Compound	Symmetry	System	measured	Method	Remark	Ionization potential [eV]
BiAs3S6	P21/m	(001) surface, ending in S over As, S and As, from the bulk band edges	-	r2SCAN+rVV10	-	5.47
AuCoS<sub>2</sub>(01-15)	No. 166	terminated by half a plane of Au over S, from the bulk band edges	-	r²SCAN	-	5.49
AlBa<sub>2</sub>SbO<sub>6</sub>(311)	No. 225	terminated by half a plane of Sb over BaO<sub>3</sub>, from the bulk band edges	-	r²SCAN	-	5.37
cubic CdRbF<sub>3</sub>(100)	-	terminated by RbF over CdF<sub>2</sub>, from the bulk band edges	-	r²SCAN	-	6.09
Ag<sub>2</sub>GeSeS<sub>2</sub>(010)	No. 36	terminated by Ag<sub>2</sub>Se over Ge, from the bulk band edges	-	HSE	-	6.16
AlGaTeO<sub>6</sub>(100)	No. 102	terminated by 3 O over GaAlTe, from the bulk band edges	-	r²SCAN	-	8.69
rock-salt PbTe(210)	No. 225	terminated by half a plane of PbTe over PbTe, from the bulk band edges	PbTe (Fm-3m): ionisation energy 5 eV (sum of gap and electron affinity)	r2SCAN+rVV10	-	4.78
IrBa<sub>4</sub>O<sub>6</sub>(10-11)	No. 167	terminated by Ba over 2 O, from the bulk band edges	-	r²SCAN	-	2.86
NiNb2O6	P42/mnm	(001) surface, ending in half a plane of NiO2 over NbO2, from the bulk band edges	-	HSE	-	7.04
V<sub>2</sub>Ni<sub>2</sub>BaO<sub>8</sub>(01-15)	No. 148	terminated by O over 2 O, from the bulk band edges	-	r2SCAN+U	-	7.35
TaVO5	Pnma	(100) surface, ending in O over V, from the bulk band edges	-	r²SCAN	-	8.75
LaAsO<sub>3</sub>(11-1)	No. 11	terminated by O over AsO, from the bulk band edges	-	HSE	-	6.07
Sr2GdSbO6	P21/c	(010) surface, ending in O over O and SrO, from the bulk band edges	-	HSE	-	7.19
SiAsSe3	R-3	(0001) surface, ending in 3 Se over Si, from the bulk band edges	-	HSE	-	5.51
GaNH<sub>3</sub>F<sub>3</sub>(100)	No. 39	terminated by half a plane of F over H<sub>2</sub>F, from the bulk band edges	-	r2SCAN+rVV10	-	9.64
RuSrO<sub>3</sub>(001)	No. 12	terminated by Sr over O, from the bulk band edges	-	HSE	-	5.89
HgAg<sub>2</sub>GeTe<sub>2</sub>Se<sub>2</sub>(110)	No. 5	terminated by half a plane of Hg over Te, from the bulk band edges	-	HSE	-	5.41
NbTaO<sub>5</sub>(20-1)	No. 9	terminated by half a plane of O over Nb and 2 O, from the bulk band edges	-	HSE	-	9.79
Sc2Se3	Fddd	(103) surface, ending in Sc2Se3 over Sc2Se3, from the bulk band edges	-	r²SCAN	-	5.47
Pb<sub>2</sub>CuO<sub>4</sub>H<sub>4</sub>Cl<sub>2</sub>(102)	No. 99	terminated by Pb over 2 O, from the bulk band edges	-	HSE	-	6.33
FeCa<sub>4</sub>N<sub>4</sub>(011)	No. 73	terminated by N over half a plane of N, Ca, Fe, Ca, Ca, 2 N, 2 Ca and N, from the bulk band edges	-	r²SCAN	-	3.40
AlFe<sub>4</sub>VSi<sub>2</sub>(0001)	No. 166	terminated by half a plane of Fe over Si, from the bulk band edges	-	r²SCAN	-	4.44
monoclinic Dy2O3	C2/m	(010) surface, ending in Dy2O3 over Dy2O3, from the bulk band edges	-	HSE	4f levels left out	5.64
Mg<sub>2</sub>OSe(010)	No. 59	terminated by Mg<sub>2</sub>OSe over Mg<sub>2</sub>OSe, from the bulk band edges	-	HSE	-	5.03